DFT results

Calculations on beta-W (+2% uniaxial strain along [111]) with LDA (remark: doubtful: the k-mesh, or the interpolation on it, may be too coarse) yield a mean density of states in a window of roughly ±0.2 eV centred on E_F of 0.376 states/eV per atom.

Calculations on orthorhombic Hf₄C₃S (Cmmm, No. 65) with GGA-PBEsol yield a mean density of states in a window of roughly ±0.2 eV centred on E_F of 0.233 states/eV per atom, a polycrystalline shear modulus in the Voigt-Reuss-Hill approximation of 156.7 GPa, a Hill-averaged Young's modulus of 381.3 GPa, a ν_H of 0.217, a polycrystalline longitudinal sound velocity of 5.963 km s⁻¹ and a transverse sound velocity v_t of the polycrystalline aggregate of 3.586 km s⁻¹.

With PBEsol+SOC, we obtain for trigonal Co₆N (P-31m, No. 162) (spins alternating (0001) planes) a mean density of states in a window of roughly ±0.2 eV centred on E_F of 2.132 states/eV per atom, a largest atomic spin magnetic moment of 0.689 μ_B, a magnitude of the largest atomic orbital magnetic moment of 0.033 μ_B and an energy difference ΔE relative to the calculation started from ferromagnetic (FM) order of 117.4 meV per Co atom.

With GGA-PBEsol, we obtain for trigonal Rh₅NiCu₄ (P3m1, No. 156) (on the lattice of Co5NiCu4) a mean density of states in a window of roughly ±0.2 eV centred on E_F of 1.031 states/eV per atom.

Calculations on Co7RhNi2 (P3m1) with r²SCAN yield a mean density of states in a window of roughly ±0.2 eV centred on E_F of 0.768 states/eV per atom, a near-E_F spin polarization of -60.74 % and a largest atomic spin magnetic moment of 1.972 μ_B.

With vdW-DF3-opt2, we obtain for orthorhombic Cu₂PbS₂Te (Imm2, No. 44) a mean density of states in a window of roughly ±0.2 eV centred on E_F of 0.729 states/eV per atom.

Calculations on triclinic ZnSnGePAs (P1, No. 1) with optB88-vdW yield a mean density of states in a window of roughly ±0.2 eV centred on E_F of 0.041 states/eV per atom.

Calculations on Y3HfN4 (Cmmm) with MS-PBEl yield a mean density of states in a window of roughly ±0.2 eV centred on E_F of 0.138 states/eV per atom.